Simulation summary

crystal & symmetry & case & functional & remark & result \\
\hline
monoclinic Ga$_{3}$AlPAs$_{3}$ & Cm & - & DFT-PBE & - & harmonic mean of the directional hole effective masses 0.125 m_e \\
orthorhombic hafnium zirconium titanium nitride (Hf$_{3}$ZrTiN$_{5}$) & Imm2 & - & SevenNet-l3i5 (machine-learned potential) & - & VRH shear modulus G 121.8 GPa; modulus of elasticity (Hill average) 315.6 GPa; Voigt-Reuss-Hill Poisson ratio ν$_{VRH}$ 0.295; polycrystalline longitudinal sound velocity 6.234 km/s; v$_{t}$ (polycrystal) 3.361 km/s; Debye temperature Θ$_{D}$ from the average sound velocity 495.4 K \\
orthorhombic SnGeSeTe & Pmc2$_{1}$ & +2% biaxial strain parallel to (100), zero out-of-plane strain & r2SCAN+rVV10 & - & mean NN distance 2.653 angstrom; shortest bond length from Se to its first coordination sphere 2.523 angstrom; distance from Se to its farthest first-shell neighbor 2.783 angstrom \\
trigonal TiMo$_{3}$Se$_{3}$Te$_{5}$ & P3m1 & (0001) plane strained biaxially by +3% & rev-vdW-DF2 & - & out-of-plane strain normal to (0001) -1.558 % \\
orthorhombic GaBNP & Pmm2 & - & DFT-HSE06 & - & calculated band-gap energy 0.8 eV \\
Pb3Ge5 & Pmm2 & - & DFT (LDA) & - & DOS near E$_{F}$ (about ±0.2 eV) 0.195 states/eV per atom \\
tetragonal lead copper sulfide (PbCuS$_{2}$) & P4/mmm & - & MACE-MPA-0 (machine-learned potential) & - & bulk modulus B 64 GPa \\
monoclinic sodium lithium nickel oxide (NaLiNi$_{2}$O$_{4}$) & C2/m & (001) plane strained biaxially by +2% & DFT-PBE & doubtful & DOS near E$_{F}$ (about ±0.2 eV) 0.280 states/eV per atom \\